Calculated properties

According to DFT (PBEsol), ordered TiNb₀.₅Ta₀.₅Co₂Si₂ [Pmm2] (remark: doubtful: the cell and its end members may not have kept one structure) has an energy of mixing from Ti3TaCo4Si4 and Nb3TaCo4Si4 in the Pmm2 structure of -11.97 meV/atom.